Calculated properties

formula; case; functional; d_min(Mo–N) [Å]; d_max(Mo–N) [Å]; perpendicular height above the outermost heavy atom of the adsorbate-free substrate [Å]
α-cristobalite SiO2(101) with 4.9 single silanols per nm²; "Mo atom (in a molecule with no bond to the surface; bonded to 4 N) of intact adsorbed Mo(NMe2)4, coverage 0.61 per nm²"; r2SCAN+rVV10; 1.92; 1.99; 3.2